Computed values

[PBE] rhombohedral potassium stannate trihydrate (K₂Sn(OH)₆) [R3̄]: net spin moment = 0.00 Bohr magnetons per atom
[HSEsol] orthorhombic AgK₂Se₄Ta [Fddd]: net spin moment = 0.00 Bohr magnetons per atom
[r²SCAN+rVV10] triclinic ordered K₀.₅Na₀.₅SbS₂ [P1]: net spin moment = 0.00 Bohr magnetons per atom
[r2SCAN] tetragonal As₃HgMg₂Na₃ [P4/nmm]: net spin moment = 0.00 Bohr magnetons per atom
[r2SCAN] rhombohedral N₄SnSr₂Zn₂ [R3̄m]: net spin moment = 0.00 Bohr magnetons per atom
[r2SCAN] monoclinic tantalum oxynitride (TaON) [P2₁/m]: net spin moment = 0.00 Bohr magnetons per atom
[PBE] K3OCl [R-3c]: net spin moment = 0.00 Bohr magnetons per atom
[r²SCAN+U] rhombohedral FeO₄ScSr [R3m]: net spin moment = 0.00 Bohr magnetons per atom
[r2SCAN] rhombohedral LiO₆ScTi₂ [R3]: net spin moment = 0.00 Bohr magnetons per atom
[r2SCAN] tetragonal Al₂Au₂Na [I4/mmm]: net spin moment = 0.00 Bohr magnetons per atom
[r²SCAN+D4] BiTeI [Pnma]: net spin moment = 0.00 Bohr magnetons per atom
[r2SCAN] PtAlSn [F-43m]: net spin moment = 0.00 Bohr magnetons per atom
[r²SCAN+rVV10] CsAuBr2 [C2/c]: net spin moment = 0.00 Bohr magnetons per atom
[r²SCAN+rVV10] monoclinic Br₄Cl₄Mn₃ [C2/m]: net spin moment = 0.28 Bohr magnetons per atom
[r2SCAN] orthorhombic AgF₆HfRb [Cmcm]: net spin moment = 0.00 Bohr magnetons per atom
[r²SCAN+U] monoclinic rubidium manganate (Rb₂MnO₄) [C2/m] (remark: the magnetic order is undecided): net spin moment = 0.00 Bohr magnetons per atom
[PBE] hexagonal CsGdO₂ [P6₃/mmc]: net spin moment = 0.00 Bohr magnetons per atom
[r2SCAN] CsCuF4 [P4/nmm]: net spin moment = 0.00 Bohr magnetons per atom
[r²SCAN+U+rVV10] RbFeCl4 [R3]: net spin moment = 0.00 Bohr magnetons per atom
[r2SCAN] orthorhombic MgO₄Ta₂ [Pnnm]: net spin moment = 0.00 Bohr magnetons per atom
[HSE06] tetragonal ordered CuIn₀.₅Al₀.₅S₂ [I4̄]: net spin moment = 0.00 Bohr magnetons per atom
[PBE] tetragonal IrSn₃Sr [I4mm]: net spin moment = 0.00 Bohr magnetons per atom
[r²SCAN+rVV10] tetragonal CLi₃MnN₃ [P4/nmm]: net spin moment = 0.00 Bohr magnetons per atom
[r2SCAN] LaRh2Zn [Cmcm]: net spin moment = 0.00 Bohr magnetons per atom
[r²SCAN+rVV10] trigonal AsAt₃Cd₃ [P3m1]: net spin moment = 0.00 Bohr magnetons per atom
[r2SCAN] trigonal CaMn₂Sb₂ [P3̄m1]: net spin moment = 0.00 Bohr magnetons per atom
[rev-vdW-DF2] monoclinic HfLi₂S₃ [P2₁/m]: net spin moment = 0.00 Bohr magnetons per atom
[r²SCAN+rVV10] K5AgP2 [R-3m]: net spin moment = 0.00 Bohr magnetons per atom
[PBE] KAg3Se2 [C2/m]: net spin moment = 0.00 Bohr magnetons per atom
[r2SCAN] orthorhombic AlReSi [Fdd2]: net spin moment = 0.00 Bohr magnetons per atom
[r²SCAN+U] rhombohedral gadolinium chromium borate (GdCr₃(BO₃)₄) [R32]: net spin moment = 0.80 Bohr magnetons per atom
[r²SCAN+U] monoclinic cobalt orthovanadate (Co₃V₂O₈) [C2/m]: net spin moment = 0.23 Bohr magnetons per atom